Relaxed structures from a DFT study of the aqueous oxidation of the Si-Si bond of Si(SiH3)3-SiH3 (a cluster model of silicon) by H2SO5; 3 further explicit waters, its parts already together, one-step oxidation

They can include metastable forms and fragments. Learned potentials proposed many of the starting structures.

The reactants' complex (20 H, 8 O, 1 S and 5 Si atoms, singlet), relaxed in B3LYP-D4 in a continuum of water:
34
pbc="F F F"
Si -0.992 4.049 1.955
Si -0.598 1.796 1.435
Si -0.633 1.601 -0.904
Si 1.472 1.22 2.385
Si -2.341 0.534 2.362
O 0.417 -2.044 0.954
O 1.051 -1.066 0.113
S 2.496 -1.637 -0.473
O 2.18 -2.915 -1.114
O 2.789 -0.56 -1.402
O 3.392 -1.766 0.651
O -1.607 -2.504 -0.838
O 0.928 -0.577 -3.659
O 0.125 -2.815 -2.753
H -2.293 4.503 1.393
H 0.081 4.913 1.392
H -1.023 4.254 3.428
H -1.519 2.661 -1.461
H 0.725 1.798 -1.471
H -1.167 0.292 -1.351
H 2.572 1.402 1.405
H 1.731 2.135 3.532
H 1.495 -0.168 2.905
H -3.653 1.033 1.867
H -2.334 0.641 3.846
H -2.221 -0.9 1.994
H -0.351 -2.304 0.38
H 0.932 -2.991 -2.176
H -2.231 -3.237 -0.704
H -2.151 -1.7 -0.885
H 1.388 -0.66 -4.51
H 1.631 -0.402 -2.999
H -0.635 -2.676 -2.092
H 0.344 -1.909 -3.206

The products' complex (20 H, 8 O, 1 S and 5 Si atoms, singlet), relaxed in B3LYP-D4 in a continuum of water:
34
pbc="F F F"
Si -2.267 2.636 2.353
Si -0.835 1.714 0.725
Si -1.995 0.018 -0.433
Si -0.133 3.431 -0.718
Si 0.752 0.105 2.845
O 0.523 1.059 1.497
O 2.66 1.172 -0.113
S 2.449 -0.18 -0.943
O 1.104 -0.091 -1.517
O 3.52 -0.15 -1.918
O 2.559 -1.271 0.03
O 0.72 -3.209 0.412
O -0.238 -3.858 -1.795
O 0.046 -1.856 -3.274
H -2.783 1.585 3.269
H -1.58 3.676 3.165
H -3.419 3.257 1.648
H -1.488 -1.313 -0.019
H -1.874 0.163 -1.905
H -3.442 0.093 -0.087
H -1.35 4.186 -1.12
H 0.793 4.356 -0.012
H 0.533 2.915 -1.938
H 0.143 0.783 4.014
H 2.21 -0.046 3.025
H 0.101 -1.209 2.64
H 1.944 1.232 0.576
H 0.447 -1.173 -2.679
H 1.368 -2.469 0.28
H 0.023 -2.845 0.981
H 0.171 -3.59 -0.851
H 0.286 -4.595 -2.156
H -0.134 -3.032 -2.443
H -0.815 -1.493 -3.539
